Simulation summary

PtS2, sheet, bilayer, parallel stacking, S above subsurface S; HSE06@PBE (remark: doubtful: the step to a band edge, which was taken from another method's bands, may not hold here); theoretical band gap Eg 1.30 eV
WSe2, sheet, 180°-twisted bilayer, Se-on-W stacking; HSE06 hybrid DFT; theoretical band gap Eg 1.92 eV